Calculated properties

CaNiSn in No. 129 | HSE06 | volume: 22.7 Å³ per atom
MgTaN₂ in No. 141 | HSE06 | density of states within about 0.2 eV of the Fermi level: 0.168 states/eV per atom